DFT results

Q: What does transition-state theory on optB88-vdW//r2SCAN+rVV10 give for the reaction Ru(EtCp)2 → C14H17Ru* + H* (by C-H scission, on the surface's metal atoms; Ru(EtCp)2 = bis(ethylcyclopentadienyl)ruthenium) at a full inhibitor layer of hexamethyldisilazane (bound by SiMe3(NHSiMe3) → Si2C6H18N* + ½ H2; 1.7 per nm²), less one molecule per cell, on TiN (100), bare (1.78 nm² slab cell, gas phase at 10 Pa) (remark: not checked against measurements; from a constrained structure, not a true saddle; its electronic state is in doubt; other bonds change too; with estimated vibrations)?
A: The log10 of the reverse rate constant in s⁻¹ at 250 °C is 12.7.

Task: estimate the transition-state theory on r2SCAN+rVV10 result for the reaction Si(nBu)(OH)3 → C4H11O3Si* + H* (by O-H scission; Si(nBu)(OH)3 = butyltrihydroxysilane) on bare W(110) slab (1.13 nm² slab cell, gas phase at 10 Pa) (remark: this method missed its lab check on sticking probabilities; with estimated vibrations).
Answer: log10 of the reverse rate constant in s⁻¹ at 250 °C -5.2 and log10 of the probability of reaction per gas-surface collision at 250 °C 0.0

Q: What does transition-state theory on r2SCAN+rVV10 give for the reaction O-H* + Hf(OtBu)4 → O-Hf(OtBu)3* + tBuOH (Hf(OtBu)4 = tetrakis(tert-butoxo)hafnium) at a full inhibitor layer of (dimethylamino)trimethylsilane (bound by SiMe3(NMe2) + H* → SiC3H9* + C2H7N; 2.5 per nm²) on non-crystalline HfO2 with 6.7 surface OH groups per square nanometer (1.19 nm² slab cell, gas phase at 10 Pa) (remark: not checked against measurements; a surface atom is drawn up, over an unknown barrier; from a constrained structure, not a true saddle; one patch of a glass that a learned potential made; the top may be a constrained point on the way into the layer; with estimated vibrations)?
A: The log10 of the reverse rate constant in s⁻¹ at 250 °C is 9.8 and the log10 of the probability of reaction per gas-surface collision at 250 °C is -16.7.

Task: estimate the transition-state theory on rev-vdW-DF2//r2SCAN+rVV10 result for the reaction MoOCl4 → MoOCl3* + Cl* at a full inhibitor layer of pyridine (bound by pyridine → C5H4N* + ½ H2; 4.6 per nm²), less one molecule per cell, on bare Mo(110) (1.54 nm² cell, gas at 10 Pa) (remark: not checked against measurements; from a constrained structure, not a true saddle; the inhibitors move aside, over an unknown barrier; with estimated vibrations).
Answer: log10 of the reverse rate constant in s⁻¹ at 400 °C 12.3 and log10 of the probability of reaction per gas-surface collision at 400 °C 0.0